Computed values

[BLYP] SiGe [P-6m2]: energy of formation = 0.05 eV/atom
[vdW-DF-cx] AuIn2Sn [P-6m2]: energy of formation = -0.05 eV/atom
[r2SCAN] TaNbP2 [P4/mmm]: energy of formation = -0.59 eV/atom
[LDA] rocksalt lead monoselenide [Fm-3m]: energy of formation = -0.53 eV/atom; vs observed: formation enthalpy = -102.93 kJ/mol
[r2SCAN+D3(BJ)] GaAl2P2N [Cm] (remark: doubtful: it includes the strain energy of another functional's geometry): energy of formation = -0.75 eV/atom
[PBEsol] HgZnSe2 [P3m1]: energy of formation = -0.40 eV/atom
[PBEsol] HfZrBSi [P4/mmm]: energy of formation = -0.41 eV/atom
[optB88-vdW] SrCaZnN2 [Cmcm] (remark: doubtful: it includes the strain energy of another functional's geometry): energy of formation = -0.82 eV/atom